Simulation summary

* Th2Zn17-type Y2Fe17N3: r2SCAN meta-GGA d ln M/d ln V 0.65, inverse volume compressibility 152 GPa
* Co1 Cu1 Y3 [C2/m]: r2SCAN meta-GGA d ln M/d ln V 2.75, inverse volume compressibility 47.2 GPa